First-principles data

Formula, Symmetry, System, Method, Formation energy from the elements [eV atom⁻¹]
TaTe5, "Cmcm, orthorhombic", -, vdW-DF3-opt2, -0.14
orthorhombic strontium stannate, "Pnma, orthorhombic", -, r2SCAN+rVV10, -2.57
Sc5Ge3, P63/mcm, no spin, r²SCAN, -0.92
FeTi15S32, "Cm, monoclinic", -, r2SCANh, -1.44
LiCr2B6, P6/mmm, -, r²SCAN, -0.30
Bi3SiO7, "P6_3, hexagonal", -, r²SCAN, -1.65
Zr5C4O, R-3m, -, r²SCAN, -1.39
(NH4)8Zr(TeBr6)3Br6, "Pm-3m, cubic", -, HSE06+D3, -0.64
Ga3O3N, "R-3m, rhombohedral", -, r²SCAN, -1.63
Hg8Bi, "P-1, triclinic", -, r2SCAN+rVV10, 0.02
Cs2NaCrF6, "R-3m, rhombohedral", -, r2SCAN+U, -3.14
Sr4Ca11CdO16, "I4/mmm, tetragonal", -, r2SCAN0, -2.98